Simulation summary

Task: estimate the DFT-r2SCAN result for interstitial F at the (101) twin boundary in MnP-type NiSi (one solute atom per 1.01 nm²) (remark: not checked against measurements; the fracture surfaces are metastable).
Answer: solute-induced change in the work of separation per solute atom in the Rice-Wang model, solute staying where cleavage leaves it (negative = embrittling) -2.58 eV, ΔW_sep (solute at its as-cleaved surface site) -0.41 J m⁻² and free-surface segregation energy of an interstitial solute in bulk NiSi, solute at its post-cleavage position without relocation (negative if favourable) -4.57 eV

Q: What does RPBE give for niobium at the Σ19 (116)[1-10] symmetric tilt boundary of body-centered cubic Mo (one solute atom per 0.61 nm²) (remark: only its sign in r2SCAN was checked against measurements)?
A: The Rice-Wang change in cleavage work per impurity atom (negative when embrittling), impurity at its minimum-energy site on either cleaved surface is 0.27 eV.

Task: estimate the RPBE result for Ni solute at the Σ5(210)[001] STGB in fcc Cu (one solute atom per 0.86 nm²) (remark: only its sign in r2SCAN was checked against measurements).
Answer: Rice-Wang change in cleavage work per impurity atom (negative when embrittling), impurity at its minimum-energy site on either cleaved surface 0.01 eV

Task: estimate the DFT-PBEsol result for Mo at the (21-31) TB in hcp Ru (one solute atom per 0.93 nm²) (remark: only its sign in r2SCAN was checked against measurements).
Answer: solute-induced change in the work of separation per solute atom in the Rice-Wang model, solute staying where cleavage leaves it (negative = embrittling) 0.13 eV

Q: What does RPBE give for Al-site Ag at the [1-10] symmetric tilt Σ3 (112) grain boundary in CsCl-type NiAl (one solute atom per 0.80 nm²) (remark: not checked against measurements)?
A: The Rice-Wang change in cleavage work per impurity atom (negative when embrittling), impurity at its minimum-energy site on either cleaved surface is -0.59 eV.

Q: What does DFT-PBEsol give for titanium substituting for aluminum at the metastable Σ5 (310)[001] symmetric tilt GB in θ-CuAl2 (one solute atom per 0.91 nm²) (remark: not checked against measurements)?
A: The Rice-Wang change in cleavage work per impurity atom (negative when embrittling), impurity at its minimum-energy site on either cleaved surface is 0.60 eV.

Task: estimate the RPBE result for S at the Σ5 (210)[001] symmetric tilt grain boundary in fcc Rh (one solute atom per 0.81 nm²) (remark: only its sign in r2SCAN was checked against measurements).
Answer: Rice-Wang change in cleavage work per impurity atom (negative when embrittling), impurity at its minimum-energy site on either cleaved surface -1.89 eV

Q: What does DFT-r2SCAN give for Cl substituting for Si at the (131) twin boundary in C54 TiSi2 (one solute atom per 0.73 nm², with a the shortest axis and c the longest) (remark: not checked against measurements)?
A: The Rice-Wang change in cleavage work per impurity atom (negative when embrittling), impurity at its minimum-energy site on either cleaved surface is -3.30 eV, the areal change in separation energy caused by the solute, for the most favorable site on either fracture surface is -0.72 J m⁻² and the surface binding energy of the solute with respect to a substitutional site in bulk TiSi2, most stable site on either fracture surface, negative for binding is -3.65 eV.